First-principles data

* LaCo₂Sn₂ in P4/nmm, 119Sn Mössbauer parameters: r2SCAN meta-GGA site-averaged isomer shift δ_IS (CaSnO₃ or SnO₂ reference) 1.75 mm/s